formula; space group; method; result
monoclinic CuAmBr₆; C2/m, monoclinic; r2SCAN+U+rVV10; "avg. Bader charge (Cu) 0.83 e; avg. Bader charge (Am) 1.92 e; avg. Bader charge (Br) -0.46 e"
monoclinic Sr₂PdPt; P2₁/m, monoclinic; r2SCAN; "wavelength of the reflectance dip 530 nm; reflectance at the dip 40 %"